{"formula": "LiScSn2O6", "sg": "R3", "xc": "HSE06", "a-axis lattice constant [Å]": 5.293, "c-axis lattice parameter [Å]": 14.12, "density ρ [g/cm^3]": 5.603, "mean nearest-neighbour distance [Å]": 2.036, "shortest center-to-vertex distance in the Li coordination polyhedron [Å]": 2.058, "longest Li bond length in the first coordination shell [Å]": 2.058}
{"formula": "BiTeF", "sg": "P6_3mc", "case": "under biaxial strain of -2% in the (0001) plane", "xc": "r2SCAN", "a-axis lattice constant [Å]": 4.090, "c-axis lattice parameter [Å]": 11.38, "density ρ [g/cm^3]": 7.162, "mean nearest-neighbour distance [Å]": 2.679, "shortest center-to-vertex distance in the Bi coordination polyhedron [Å]": 2.526, "longest Bi bond length in the first coordination shell [Å]": 2.526}